LAK + Landauer transport predicts that Mo at the Σ7 (21-30)[0001] symmetric tilt grain boundary in hcp Ru (on Ru sites, solute coverage 3.28 atoms/nm²) (remark: the same calculation in r2SCAN missed its lab check on pure metals' clean boundaries; may not be converged) has a solute-induced increase in specific grain boundary resistance of 0.114 fΩ m², an area-specific resistance of 0.692 fΩ m², a mean electron reflection probability of 50.4 % and an area-normalised Landauer conductance, G/A of 0.7275 ×10¹⁵ S/m². r2SCAN + Landauer transport predicts that Ag at the Σ9 (221)[1-10] symmetric tilt grain boundary in bcc Mo (on Mo sites, solute coverage 1.12 atoms/nm²) (remark: this method missed its lab check on pure metals' clean boundaries; may not be converged) has a solute-induced increase in specific grain boundary resistance of -0.005 fΩ m², an area-specific resistance of 0.889 fΩ m², a mean electron reflection probability of 51.5 % and an area-normalised Landauer conductance, G/A of 0.5798 ×10¹⁵ S/m². r2SCAN + Landauer transport gives Mg segregated at the fcc Ir Σ5 (210)[001] symmetric tilt GB (on Ir sites, solute coverage 3.03 atoms/nm²) (remark: this method missed its lab check on pure metals' clean boundaries; may not be converged) a solute-induced increase in specific grain boundary resistance of 0.198 fΩ m², an area-specific resistance of 0.654 fΩ m², a mean electron reflection probability of 57.3 % and an area-normalised Landauer conductance, G/A of 0.8757 ×10¹⁵ S/m². LAK + Landauer transport predicts that C at the Σ7 (321)[-111] symmetric tilt grain boundary in fcc Cu (interstitial, 1.05 solute atoms per nm²) (remark: the same calculation in r2SCAN missed its lab check on pure metals' clean boundaries; may not be converged) has a solute-induced increase in specific grain boundary resistance of 0.12 fΩ m², an area-specific resistance of 0.282 fΩ m², a mean electron reflection probability of 24.4 % and an area-normalised Landauer conductance, G/A of 0.8634 ×10¹⁵ S/m².